crystal	space group	case	method	remark	result
hydrogenated amorphous silicon carbide (a-SiC:H, 42 at.% H, Si40C44H60 cell)	-	reaction Si-H + HF → Si-F + H2 of one molecule with one Si-H bond, at one 1.49 Å bond picked for a low transition state, with the attacked Si bonded to H at 1.49, C at 1.86, C at 1.90 and C at 1.92 Å, and the leaving H to 1 Si, before the molecule comes	r2SCAN+rVV10	the glass is a bond-switching model	net atomic charge on the attacked Si (Bader) 2.72 e; Bader effective charge of the departing H atom -0.67 e
porous low-k organosilicate glass (SiCOH) with two methyl groups per three Si atoms (simulated as Si27C18O45H54)	-	reaction Si-CH3 + H2O → Si-OH + CH4 of one molecule with one Si-CH3 bond, scission of a representative 1.84 Å bond, with 3 O and 1 C around the attacked silicon and 3 H and 1 Si around the leaving carbon, whose other bonds lie 111°, 111° and 112° from it	rev-vdW-DF2 on r2SCAN+rVV10 geometries	barely checked against measurements; the glass is a bond-switching model; probably about 0.2 eV too low, to judge by coupled cluster on molecules	saddle-point energy (isolated molecule + pristine glass taken as zero) 1.83 eV; E_act with respect to the molecule's most favorable state next to the bond 1.93 eV
a-InGaZnO (In:Ga:Zn = 1:3:6)	-	Zn atom (bonded to 4 O at 1.91 to 2.12 Å), quenched, defect-free, sample ID 3	LAK on r2SCAN geometries	such values missed their lab check; a learned potential made the glass	⁶⁷Zn NQCC (C_Q) 33.9 MHz
SiI4 on the bare cobalt (0001) surface	-	coverage 1.19 per nm², reacted: split into Si (on Co) and 4 × I (on Co), 4 I-Si bonds opened	r2SCAN+rVV10	this method missed its lab check	energy of reactive adsorption from the gas phase, negative for exothermic adsorption -6.05 eV
the gas-phase dissociation WFCl⁻ → WCl + F⁻	-	-	ωB97M-V//ωB97X-D3(BJ)	not checked against measurements; includes a large, rough spin-orbit shift; a ground state's spin is unsure	0 K dissociation energy 4.44 eV
Cu(111) (clean surface)	-	reaction Hf(OtBu)4 → C16H35HfO4* + H* (by C-H scission; Hf(OtBu)4 = tetrakis(tert-butoxo)hafnium) at a full inhibitor layer of 3-hexyne (bound by hexyne → C6H9* + ½ H2; 2.7 per nm²), surface cell area 1.48 nm², p = 10 Pa	transition-state theory on optB88-vdW//r2SCAN+rVV10	not checked against measurements; assumes that the H is carried off; the inhibitors move aside, over an unknown barrier; with estimated vibrations	log10 of the site-normalised net rate (s⁻¹) at 150 °C, parallel reactions not considered -18.9; log10 of the site-normalised net rate (s⁻¹) at 250 °C, parallel reactions not considered -16.3; log10 of the site-normalised net rate (s⁻¹) at 350 °C, parallel reactions not considered -14.6
gas-phase reaction WO2Cl2 → WO2Cl + Cl	-	-	CCSD(T)//PBE0-D3(BJ)	-	bond dissociation enthalpy at 298 K 439.0 kJ mol⁻¹
CCC(C)O(ads) → CCO(ads) + C2(ads) on Mo(321)	-	-	rev-vdW-DF2	this method missed its lab check	barrier height from the adsorbed reactant to the transition state 0.25 eV
polar orthorhombic (Pca21) HfO2 with Al on 18.8% of the cation sites and compensating vacancies on 4.69% of the O sites	-	stress-free, one quasi-random Hf26Al6O61 cell, single domain, axis 1 the long one and 3 along the polarization as counted from fluorite	r2SCAN+rVV10	not checked against measurements; the polar phase is strongly distorted	C44 63 GPa; C55 22 GPa; C66 82 GPa
AlN(0001), with three F for every four top Al atoms	-	etch step *AlF + HF(g) → *AlF-F + H (on 1 N) (HF splitting its H-F bond), site with one N having initial d(N–Al) = 1.91, 1.91, 1.91, 1.91 Å, cell area 1.00 nm²	r2SCAN+rVV10	not checked against measurements; a higher saddle may lie on the way; the polar slab has an unscreened field; the saddle covers only a later part of the step; the saddle covers only part of the step	energy barrier for the reverse reaction 0.79 eV
ZnMe2 adsorbed on bare Ge(100), with buckled dimers (p(2×2))	-	coverage 0.78 per nm², intact	HSE06-D3//r2SCAN+rVV10	the same calculation in r2SCAN+rVV10 missed its lab check; at best metastable, as a reacted form is lower in r2SCAN+rVV10	E_slab+ads − E_slab − E_ads,free -0.82 eV
an intermediate of the gas-phase insertion Co(tmeda)Cl2 + SiH2 → Co(SiH2Cl)(tmeda)Cl	-	quartet, with both the old and the new bonds, off the path; tmeda: tetramethylethylenediamine	PBE0-D3(BJ)//ωB97X-D3(BJ)	not checked against measurements	enthalpy change from the free reactants at 298 K -114.1 kJ mol⁻¹
nitrogen at the coincidence-lattice interface of molybdenum (110) with the (0001) face of β-phase Si3N4	-	1 solute per 1.05 nm², 15:2 surface unit cell match, twist angle 19.5°, Si3N4 strain 3.6% and 1.5%	r²SCAN	not checked against measurements; an idealized interface, with no sites tried inside the Si3N4	solute binding energy at the most stable site relative to an interstitial site in bulk Mo, negative if bound -2.03 eV
amorphous HfO2 with 6.7 OH per nm²	-	reaction SiPh(OMe)3 → SiPh(OMe)2* + OMe* (SiPh(OMe)3 = trimethoxy(phenyl)silane), 1.19 nm² cell, gas at 10 Pa	transition-state theory on r2SCAN+rVV10	this method missed its lab check on sticking probabilities; a lower path may exist; a proton moves first, over the path's highest saddle; includes a surface proton's move; one patch of a glass that a learned potential made; other bonds change too	log10 of the prefactor of the reaction from the adsorbed state in s⁻¹ at 250 °C 12.9; log10 of the rate constant from the adsorbed state in s⁻¹ at 250 °C 12.5
SiMe3(NHSiMe3) adsorbed on 4H-SiC(0001), with one OH on each top Si atom	-	molecular adsorbate, areal density 0.56 nm⁻²	r2SCAN+rVV10	an idealized termination	net QTAIM charge of the adsorbate 0.01 e; vacuum level shift ΔE_vac due to adsorption 0.11 eV
surface reaction Si2H6* → SiH3SiH2* + H* on the Si-terminated MnP-type RhSi(011) surface (axes b < a < c)	-	-	RPBE//rev-vdW-DF2	no saddle, as the path falls straight to the products	top of the proposed energy profile, referenced to the adsorbed reactant 0.07 eV; E_a,app along the proposed path (gas-phase reactant as reference) 0.15 eV
amorphous InGaZnO4	-	In atom (bonded to 6 O at 2.12 to 2.26 Å), defect-free, quenched sample 3	r²SCAN	such values missed their lab check, which had only other elements; a learned potential made the glass	¹¹⁵In quadrupole coupling C_Q (eQV_zz/h) -208 MHz; η_Q 0.20
SrHgSn	P63mc	r2SCAN structure	r2SCAN + spin-orbit coupling	its Fermi surface is small, so slight doping could change this greatly	ballistic-limit conductance per cross-sectional area, current crossing the (0001) plane 0.0356 ×10¹⁵ S/m²; ballistic-limit conductance per cross-sectional area, current crossing the (10-10) plane 0.0506 ×10¹⁵ S/m²; ballistic-limit conductance per cross-sectional area, current crossing the (11-20) plane 0.0505 ×10¹⁵ S/m²; ballistic-limit conductance per cross-sectional area, current crossing the (10-11) plane 0.0476 ×10¹⁵ S/m²
amorphous SiO2	-	one triplet O2 molecule, at one cell's lowest site, centred 2.94 Å from the nearest atom of the undisturbed glass, closest contact O to O 2.97 Å, at rest	r2SCAN+rVV10	a learned potential made the glass; the search can miss sites where the gas takes an electron or reacts	highest harmonic frequency of the guest (host atoms fixed) 1640 cm-1; 2nd highest guest harmonic frequency in the frozen-host approximation 100 cm-1; 3rd highest harmonic vibrational wavenumber of the guest in the rigid glass 100 cm-1; 4th highest harmonic frequency of the guest (host atoms fixed) 70 cm-1; 5th highest harmonic frequency of the guest (host atoms fixed) 50 cm-1; 6th highest harmonic frequency of the guest (host atoms fixed) 40 cm-1
Ru(0001) (clean surface)	-	TiI4 adsorbed, in-plane cell area 1.01 nm²	transition-state theory on optB88-vdW//r2SCAN+rVV10	not checked against measurements	Arrhenius parameter E_a of molecular desorption at 250 °C 4.56 eV; log10 of the first-order rate constant for molecular desorption in s⁻¹ at 150 °C -36.4; log10 of the first-order rate constant for molecular desorption in s⁻¹ at 250 °C -26.0; log10 of the first-order rate constant for molecular desorption in s⁻¹ at 350 °C -18.9; log10 of the first-order rate constant for molecular desorption in s⁻¹ at 450 °C -13.9
tetragonal SrTiO3	I4/mcm	Cu on Ti's site, charge -2, spin 1/2, about C1 symmetry, nucleus: O with 2 Ti at 1.93 to 2.03 Å and 2 Sr at 2.67 to 2.69 Å, 5.86 Å from the atom with the most spin	r2SCAN on HSE06 geometries	some of the distortion may be the host's own; in a test radical the isotropic part was over 25% off the all-electron value	¹⁷O hyperfine coupling (A_xx + A_yy + A_zz)/3 -4.02 MHz; axial component of the ¹⁷O hyperfine tensor, (A∥ − A_iso)/2 -0.93 MHz
loss of one H atom from adsorbed CH3CH(CH2)CH2 to the Al/Ir-terminated IrAl(110) surface, leaving CH3C(CH2)CH2* and H*	-	-	harmonic transition-state theory on RPBE//rev-vdW-DF2	-	log10 of the forward rate constant in s⁻¹ at 200 °C 3.6; log10 of the forward rate constant in s⁻¹ at 300 °C 5.1; log10 of the forward rate constant in s⁻¹ at 400 °C 6.1; log10 of the reverse rate coefficient in s⁻¹ per surface site at 300 °C, for unit coverages of the reacting species 0.1
zinc blende GaN co-doped with 6.25% Zn and 2.08% Mo on the cation sites	-	fully relaxed Ga44Zn3MoN48 supercell, one special quasi-random structure	r2SCAN+rVV10	-	crystal volume per cation-sublattice site 22.80 Å^3
bare Cu(111) versus methylated amorphous SiO2 (a model of SiOCH), with 2.8 Si-CH3 and 1.4 OH per nm²	-	initial uptake of RuO4 after the inhibitor butanethiol (100 Pa; a layer with a one-molecule gap in each cell wherever it stays), precursor partial pressure 10 Pa	transition-state theory on optB88-vdW//r2SCAN+rVV10 (no better than guessing on published processes)	r2SCAN+rVV10 missed its lab check on sticking probabilities; first steps on ideal surfaces, not a film's selectivity; one patch of a glass that a learned potential made; the slab may have a lower form; this approach missed its lab check on selectivity; uptake on Cu(111) may be too high; uptake on SiOCH may be too low	log10 of the ratio of the uptake rate on Cu(111) to that on SiOCH at 150 °C 12.0; log10 of the ratio of the uptake rate on Cu(111) to that on SiOCH at 250 °C 10.5
a shorted capacitor of tetragonal (P4mm) PbTiO3 (001) between Ir(001) electrodes	-	17 cation planes thick, ending in PbO, fcc Ir strained to fit the film, abrupt single-domain model, planes counted from the interface that the polarization points away from	r2SCAN+rVV10	not checked against measurements	electronic density of states D(E_F) in cation layer 7 6.8e-06 per eV per cation; electronic density of states D(E_F) in cation layer 8 1.3e-06 per eV per cation; electronic density of states D(E_F) in cation layer 9 9.7e-07 per eV per cation; electronic density of states D(E_F) in cation layer 10 1.8e-06 per eV per cation; electronic density of states D(E_F) in cation layer 11 5.4e-06 per eV per cation; electronic density of states D(E_F) in cation layer 12 3.7e-05 per eV per cation
HfF4 (100) surface	-	top Hf atom (originally bonded to 6 F) carrying 4 NMe2 (the surface has 4 F fewer), 1.52 nm² slab cell	r2SCAN+rVV10	-	Bader charge on Hf 2.53 e; combined Bader charge of the ligands -2.09 e; outward displacement of the Hf atom 1.77 angstrom; minimum Hf-surface bond length 2.22 angstrom; CN of Hf to the surface (remaining bonds, excluding ligands) 2
Bi-doped monoclinic Hf0.5Zr0.5O2 (P21/c) with Bi on 12.5% of cation sites and charge-compensating vacancies on 3.12% of O sites	-	fully relaxed Hf14Zr14Bi4O62 supercell, one special quasi-random structure	DFT-LDA	not checked against measurements	energy relative to the polar orthorhombic Pca2_1 phase -8.8 meV per formula unit
gas-phase reaction YCp3 → YCp2 + Cp	-	-	CCSD(T)//PBE0-D3(BJ)	not checked against measurements; the program warned about an electronic state	bond dissociation enthalpy at 298 K 407.4 kJ mol⁻¹
reactant complex of the gas-phase reaction Mo(MeCp)(CO)(NO) + Si(OH)2(OSiH3)2 → MoH(OSi(OH)(OSiH3)2)(MeCp)(CO)(NO)	-	singlet; second reactant: a molecular model of a geminal silanol; surface modeled: silica	ωB97X-D3(BJ)	-	C-Si Mayer bond order (extra bond between the reactants) 0.14; Σq_Hirshfeld (atoms of reactant 1) 0.18 e
CaF2	Fm-3m	interstitial Na	HSE	a lower state may be missing; the carriers may be the host's own; this method missed its lab check on levels	spectral width of the emission at T = 300 K (h⁺ capture, initial q = 0) 0.76 eV
exchange reaction WOCl4(g) + Si2H6(g) → WH(O)Cl3(g) + SiH3SiH2Cl(g)	-	-	CCSD(T)//ωB97X-D3(BJ)	not checked against measurements; part of the path wasn't followed, so the barrier may be higher; its basis overbinds saddles with such heavy atoms, so the barrier is probably too low	activation enthalpy ΔH‡ at 298 K for the singlet pathway from isolated reactants 73.8 kJ mol⁻¹
gas-phase reaction Ti(CF3)(NMe2)3 → Ti(CF3)(NMe2)2 + NMe2	-	-	a collision-limit estimate on ωB97M-V//PBE0-D3(BJ)	not checked against measurements; unsure, as CCSD(T) disagrees; a species has a lower, rearranged form	log10 of an upper bound on the high-pressure rate constant in s⁻¹ at 200 °C -16.2; log10 of an upper bound on the high-pressure rate constant in s⁻¹ at 300 °C -9.7; log10 of an upper bound on the high-pressure rate constant in s⁻¹ at 400 °C -5.2